Computed values

Formula  Case  Method  Remark  Atoms-in-molecules (AIM) charge on Zr in the ground state [e]  Bader charge of Zr with the core hole (hole charge included) [e]
hydroxylated monoclinic ZrO2 (-111) facet with 4.5 μ-OH groups per nm²  surface Zr atom (bonded to 7 O and H; 1.2 Å below the adsorbate-free surface's top heavy atom) beside intact adsorbed SiH2(NHtBu)2, surface concentration Γ = 0.75 nm⁻²  r2SCAN on r2SCAN+rVV10 geometries  a bond of the surface opens  2.67  2.69